Simulation summary

crystal, space group, system, theory, remark, result
titanium disilicide, "Cmcm, no. 63", "freestanding 1.78-nm-thick (001)-oriented thin film, 10-monolayer film, J ∥ [11̄0], 300 K", PBEsol on rescaled r2SCAN geometries, not checked against measurements, "width-normalized ballistic conductance 3.01 G₀/nm; area-specific ballistic conductance G_bal/A 0.132 ×10¹⁵ S/m²; area-normalized ballistic conductance relative to bulk 0.524; conductivity ratio σ/σ_bulk assuming equal, constant relaxation times 0.336"
Al2Sc, Fd-3m, "free-standing 1.16 nm thick (110) film, 9 atomic layers, both faces Al-terminated, 300 K, current along [1-10]", RPBE on rescaled r2SCAN geometries, not checked against measurements, ballistic conductance per width G/W at -0.2 eV relative to the Fermi level 9.00 G₀/nm; ballistic conductance per width G/W at -0.1 eV relative to the Fermi level 8.60 G₀/nm; ballistic conductance per width G/W at +0.1 eV relative to the Fermi level 6.04 G₀/nm; ballistic conductance per width G/W at +0.2 eV relative to the Fermi level 6.67 G₀/nm
rhenium, "P6₃/mmc, no. 194", "freestanding 1.91-nm-thick (101̄0)-oriented thin film, 16 atomic planes, top and bottom Re-terminated and truncated 0.80 Å above the next plane, [0001] transport at 300 K", RPBE on rescaled r2SCAN geometries, not checked against measurements, ballistic conductance per width G/W at -0.2 eV relative to the Fermi level 28.1 G₀/nm; ballistic conductance per width G/W at -0.1 eV relative to the Fermi level 28.3 G₀/nm; ballistic conductance per width G/W at +0.1 eV relative to the Fermi level 26.0 G₀/nm; ballistic conductance per width G/W at +0.2 eV relative to the Fermi level 25.6 G₀/nm
Ir, Fm-3m, "free-standing 3.11 nm thick (111) film, 14 atomic layers, with 7.8 F atoms/nm² adsorbed in an ordered layer on the top face, 300 K, current along [1-21]", PBEsol on rescaled r2SCAN geometries, not checked against measurements, "width-normalized ballistic conductance 61.5 G₀/nm; area-specific ballistic conductance G_bal/A 1.54 ×10¹⁵ S/m²; area-normalized ballistic conductance relative to bulk 0.760; conductivity ratio σ/σ_bulk assuming equal, constant relaxation times 0.594; ballistic conductance normalised by that of the bare film for the same transport direction 0.908"
NbAs, I41md, "free-standing 2.95 nm thick (001) film, 20 atomic layers, unlike faces with the top one Nb-terminated, 300 K, current along the less conductive in-plane <100> axis", PBEsol on rescaled r2SCAN geometries, not checked against measurements, "width-normalized ballistic conductance 8.89 G₀/nm; area-specific ballistic conductance G_bal/A 0.236 ×10¹⁵ S/m²; area-normalized ballistic conductance relative to bulk 4.34; conductivity ratio σ/σ_bulk assuming equal, constant relaxation times 3.22; G↑/(G↑ + G↓) in the ballistic limit (↑ = majority spin) 49 %"
Ru2Al3, I4/mmm, "free-standing 0.65 nm thick (110) film, 3 atomic layers, 300 K, current along [1-1-1]", PBEsol on rescaled r2SCAN geometries, not checked against measurements, "width-normalized ballistic conductance 4.75 G₀/nm; area-specific ballistic conductance G_bal/A 0.564 ×10¹⁵ S/m²; area-normalized ballistic conductance relative to bulk 1.70; conductivity ratio σ/σ_bulk assuming equal, constant relaxation times 1.55"
molybdenum phosphide, "P6̄m2, no. 187", "freestanding 0.65-nm-thick (112̄0)-oriented thin film, 4 layers of atoms, upper face decorated with ordered fluorine adatoms (5.6 nm⁻²), J ∥ [0001], T = 300 K", PBEsol + non-self-consistent spin-orbit coupling on rescaled r2SCAN geometries, not checked against measurements, ballistic conductance per width G/W at -0.2 eV relative to the Fermi level 7.40 G₀/nm; ballistic conductance per width G/W at -0.1 eV relative to the Fermi level 7.88 G₀/nm; ballistic conductance per width G/W at +0.1 eV relative to the Fermi level 4.05 G₀/nm; ballistic conductance per width G/W at +0.2 eV relative to the Fermi level 4.88 G₀/nm
diplatinum silicide, "I4/mmm, no. 139", "freestanding 1.43-nm-thick (112)-oriented thin film, 7-monolayer film, J ∥ [11̄0], 300 K", PBEsol on rescaled r2SCAN geometries, not checked against measurements, ballistic conductance per width G/W at -0.2 eV relative to the Fermi level 7.52 G₀/nm; ballistic conductance per width G/W at -0.1 eV relative to the Fermi level 7.58 G₀/nm; ballistic conductance per width G/W at +0.1 eV relative to the Fermi level 7.21 G₀/nm; ballistic conductance per width G/W at +0.2 eV relative to the Fermi level 6.94 G₀/nm
hafnium mononitride, "Fm3̄m, no. 225", "freestanding 2.93-nm-thick (100)-oriented thin film, 13-monolayer film, J ∥ [011], 300 K", PBEsol + non-self-consistent spin-orbit coupling on rescaled r2SCAN geometries, not checked against measurements, "width-normalized ballistic conductance 38.0 G₀/nm; area-specific ballistic conductance G_bal/A 1.01 ×10¹⁵ S/m²; area-normalized ballistic conductance relative to bulk 0.880; conductivity ratio σ/σ_bulk assuming equal, constant relaxation times 0.799"
Al3Ti, I4/mmm, "free-standing 0.91 nm thick (112) film, D022 structure, 4 atomic layers, 300 K, current along [11-1]", PBEsol on rescaled r2SCAN geometries, not checked against measurements; functionals differ widely on its moments, "width-normalized ballistic conductance 5.25 G₀/nm; area-specific ballistic conductance G_bal/A 0.445 ×10¹⁵ S/m²; area-normalized ballistic conductance relative to bulk 0.866; conductivity ratio σ/σ_bulk assuming equal, constant relaxation times 0.562"
ScAl, Pm-3m, "free-standing 0.84 nm thick (100) film, 5 atomic layers, both faces Al-terminated, 300 K, current along [010]", r²SCAN, not checked against measurements, "width-normalized ballistic conductance 4.74 G₀/nm; area-specific ballistic conductance G_bal/A 0.435 ×10¹⁵ S/m²; area-normalized ballistic conductance relative to bulk 1.15; conductivity ratio σ/σ_bulk assuming equal, constant relaxation times 1.28"
ditantalum silicide, "I4/mcm, no. 140", "freestanding 1.16-nm-thick (110)-oriented thin film, [001] transport at 300 K, 11 atomic layers, two Ta-terminated surfaces with an as-cut outer Ta–Si interlayer distance of 0.75 Å", r²SCAN, not checked against measurements, "width-normalized ballistic conductance 10.1 G₀/nm; area-specific ballistic conductance G_bal/A 0.674 ×10¹⁵ S/m²; area-normalized ballistic conductance relative to bulk 1.30; conductivity ratio σ/σ_bulk assuming equal, constant relaxation times 1.13"
Os, P63/mmc, "free-standing 0.65 nm thick (0001) film, 3 atomic layers, with 7.7 N atoms/nm² adsorbed in an ordered layer on the top face, 300 K, current along [1-100]", PBEsol on rescaled r2SCAN geometries, not checked against measurements, "width-normalized ballistic conductance 10.8 G₀/nm; area-specific ballistic conductance G_bal/A 1.30 ×10¹⁵ S/m²; area-normalized ballistic conductance relative to bulk 1.14; conductivity ratio σ/σ_bulk assuming equal, constant relaxation times 0.690; ballistic conductance normalised by that of the bare film for the same transport direction 0.879"
ditungsten nitride, "I4₁/amd, no. 141", "freestanding 0.39-nm-thick (001)-oriented thin film, thickness 6 atomic layers, W-terminated on both sides and cleaved 0.14 Å above the next N plane, T = 300 K, transport along the more conducting of the in-plane <100> axes", PBEsol on rescaled r2SCAN geometries, not checked against measurements, "width-normalized ballistic conductance 4.60 G₀/nm; area-specific ballistic conductance G_bal/A 0.911 ×10¹⁵ S/m²; area-normalized ballistic conductance relative to bulk 0.994; conductivity ratio σ/σ_bulk assuming equal, constant relaxation times 1.24"
tantalum phosphide, "I4₁md, no. 109", "freestanding 2.85-nm-thick (001)-oriented thin film, 20 atomic planes, different top and bottom terminations (top: Ta), 300 K, current flow in the better-conducting in-plane ⟨100⟩ direction", PBEsol on rescaled r2SCAN geometries, not checked against measurements; functionals differ widely on its moments, ballistic conductance per width G/W at -0.2 eV relative to the Fermi level 15.5 G₀/nm; ballistic conductance per width G/W at -0.1 eV relative to the Fermi level 15.2 G₀/nm; ballistic conductance per width G/W at +0.1 eV relative to the Fermi level 9.79 G₀/nm; ballistic conductance per width G/W at +0.2 eV relative to the Fermi level 8.11 G₀/nm
Al₃Ir, "P6₃/mmc, no. 194", "freestanding 1.2-nm-thick (101̄0)-oriented thin film, 10 atomic layers, Al-terminated on both sides, T = 300 K, transport along [12̄10]", r²SCAN, not checked against measurements; partly reconstructed from the ideal cut, ballistic conductance per width G/W at -0.2 eV relative to the Fermi level 5.36 G₀/nm; ballistic conductance per width G/W at -0.1 eV relative to the Fermi level 5.08 G₀/nm; ballistic conductance per width G/W at +0.1 eV relative to the Fermi level 5.31 G₀/nm; ballistic conductance per width G/W at +0.2 eV relative to the Fermi level 5.18 G₀/nm
cobalt, "P6₃/mmc, no. 194", "freestanding 0.79-nm-thick (0001)-oriented thin film, 4 layers of atoms, upper face decorated with ordered oxygen adatoms (9.6 nm⁻²), J ∥ [11̄00], T = 300 K", PBEsol, not checked against measurements, ballistic conductance per width G/W at -0.2 eV relative to the Fermi level 9.96 G₀/nm; ballistic conductance per width G/W at -0.1 eV relative to the Fermi level 9.86 G₀/nm; ballistic conductance per width G/W at +0.1 eV relative to the Fermi level 10.4 G₀/nm; ballistic conductance per width G/W at +0.2 eV relative to the Fermi level 10.7 G₀/nm
Ni₂Al₃, "P3̄m1, no. 164", "freestanding 0.8-nm-thick (112̄0)-oriented thin film, 4-monolayer film, J ∥ [0001], 300 K", r²SCAN, not checked against measurements, ballistic conductance per width G/W at -0.2 eV relative to the Fermi level 7.15 G₀/nm; ballistic conductance per width G/W at -0.1 eV relative to the Fermi level 6.61 G₀/nm; ballistic conductance per width G/W at +0.1 eV relative to the Fermi level 6.70 G₀/nm; ballistic conductance per width G/W at +0.2 eV relative to the Fermi level 6.66 G₀/nm
ditantalum nitride, "P3̄m1, no. 164", "freestanding 0.7-nm-thick (011̄1)-oriented thin film, [21̄1̄0] transport at 300 K, 9 atomic layers, two Ta-terminated surfaces with an as-cut outer Ta–N interlayer distance of 0.18 Å", RPBE on rescaled r2SCAN geometries, not checked against measurements, ballistic conductance per width G/W at -0.2 eV relative to the Fermi level 3.68 G₀/nm; ballistic conductance per width G/W at -0.1 eV relative to the Fermi level 4.19 G₀/nm; ballistic conductance per width G/W at +0.1 eV relative to the Fermi level 3.60 G₀/nm; ballistic conductance per width G/W at +0.2 eV relative to the Fermi level 4.05 G₀/nm
nickel, "Fm3̄m, no. 225", "freestanding 1.84-nm-thick (110)-oriented thin film, 15-monolayer film, J ∥ [001], 300 K", RPBE on rescaled PBEsol geometries, not checked against measurements, "width-normalized ballistic conductance 30.7 G₀/nm; area-specific ballistic conductance G_bal/A 1.26 ×10¹⁵ S/m²; area-normalized ballistic conductance relative to bulk 0.716; conductivity ratio σ/σ_bulk assuming equal, constant relaxation times 0.662; G↑/(G↑ + G↓) in the ballistic limit (↑ = majority spin) 33 %"
Os₂Al₃, "I4/mmm, no. 139", "freestanding 2.2-nm-thick (110)-oriented thin film, 10-monolayer film, J ∥ [11̄1̄], 300 K", r²SCAN, not checked against measurements, ballistic conductance per width G/W at -0.2 eV relative to the Fermi level 10.5 G₀/nm; ballistic conductance per width G/W at -0.1 eV relative to the Fermi level 8.97 G₀/nm; ballistic conductance per width G/W at +0.1 eV relative to the Fermi level 7.59 G₀/nm; ballistic conductance per width G/W at +0.2 eV relative to the Fermi level 6.95 G₀/nm
OsAl, "Pm3̄m, no. 221", "freestanding 2.97-nm-thick (110)-oriented thin film, 14-monolayer film, J ∥ [11̄0], 300 K", PBEsol + non-self-consistent spin-orbit coupling on rescaled r2SCAN geometries, not checked against measurements, ballistic conductance per width G/W at -0.2 eV relative to the Fermi level 34.2 G₀/nm; ballistic conductance per width G/W at -0.1 eV relative to the Fermi level 33.1 G₀/nm; ballistic conductance per width G/W at +0.1 eV relative to the Fermi level 31.3 G₀/nm; ballistic conductance per width G/W at +0.2 eV relative to the Fermi level 29.9 G₀/nm
tungsten, "Im3̄m, no. 229", "freestanding 1.12-nm-thick (110)-oriented thin film, 5 layers of atoms, upper face decorated with ordered nitrogen adatoms (7 nm⁻²), J ∥ [001], T = 300 K", PBEsol + non-self-consistent spin-orbit coupling on rescaled r2SCAN geometries, not checked against measurements, "width-normalized ballistic conductance 11.3 G₀/nm; area-specific ballistic conductance G_bal/A 0.787 ×10¹⁵ S/m²; area-normalized ballistic conductance relative to bulk 0.884; conductivity ratio σ/σ_bulk assuming equal, constant relaxation times 0.616; ballistic conductance normalised by that of the bare film for the same transport direction 0.701"
scandium trialuminide, "Pm3̄m, no. 221", "freestanding 1.3-nm-thick (110)-oriented thin film, thickness 9 atomic layers, two Al-terminated surfaces, plus an ordered top-side F adlayer, areal density 4.2 at./nm², T = 300 K, I ∥ [001]", PBEsol on rescaled r2SCAN geometries, not checked against measurements, ballistic conductance per width G/W at -0.2 eV relative to the Fermi level 9.49 G₀/nm; ballistic conductance per width G/W at -0.1 eV relative to the Fermi level 10.2 G₀/nm; ballistic conductance per width G/W at +0.1 eV relative to the Fermi level 8.75 G₀/nm; ballistic conductance per width G/W at +0.2 eV relative to the Fermi level 8.26 G₀/nm
titanium, "P6₃/mmc, no. 194", "freestanding 0.67-nm-thick (101̄1)-oriented thin film, 6 atomic planes, top and bottom Ti-terminated and truncated 0.37 Å above the next plane, [112̄3̄] transport at 300 K", RPBE on rescaled r2SCAN geometries, not checked against measurements; functionals differ widely on its moments, "width-normalized ballistic conductance 2.78 G₀/nm; area-specific ballistic conductance G_bal/A 0.319 ×10¹⁵ S/m²; area-normalized ballistic conductance relative to bulk 0.476; conductivity ratio σ/σ_bulk assuming equal, constant relaxation times 0.152; relative contribution of the higher-conductance spin channel to the ballistic conductance 50 %"